When a neutral missing O atom in double perovskite MnNiSm2O6 (O-rich) is calculated with DFT-r2SCAN, the defect formation energy is 4.27 eV.

We ran DFT-r2SCAN on a neutral missing S atom in RbGeS2 [Pnma, No. 62] (S-rich) and found that its defect formation energy is 1.49 eV.

We ran r2SCAN+U on a neutral W vacancy in LiMnW2O8 [C2/c] (W-rich) and found that its defect formation energy is 11.19 eV.

When a neutral missing Bi atom in Bi2LaLi [P4/nmm, No. 129] (Bi-rich) is calculated with r2SCAN+rVV10, the defect formation energy is 1.11 eV.